## Fe₂Pt₃ (space group Fdd2), (010) facet, 9.7 Å slab
r²SCAN results
remark: doubtful: the cells may differ in a second way, such as a distortion that only some of them made, so their differences needn't come from the stated change
net magnetization: 1.53 μB/atom

## MgCoO₃ (space group R3̄), (0001) facet, 18.0 Å slab
GGA-PBEsol results
highest spin magnetic moment among all atomic sites: 0.746 Bohr magnetons

## LaYSc₆ (space group P6̄m2), Zr atom occupying a Sc lattice site (Zr_Sc) (site 2 of 2), 16.7% Zr-doped
LDA results
density of states N(E) averaged over approximately E_F ± 0.4 eV: 1.658 states/eV per atom

## Sr3CaPt2Pd (space group R3m)
GGA-PBEsol results
E_form: -0.62 eV/atom

## Li₃Tl₂Br₅ (space group C2/m), (010) facet, 4.2 Å slab
HISS results
valence band maximum below the vacuum level: 7.52 eV

## TaWMo₂ (space group Imm2)
GGA-PBEsol results
E_form: -0.12 eV/atom

## Ca2In2Bi3, (001) film, about 10 Å thick ({0001} on the underlying hexagonal axes), with Cd for the outermost In
HSE06 results
vacuum work function: 5.02 eV

## CsKPdH₆ (space group F4̄3m)
WC results
volume: 17.4 Å³ per atom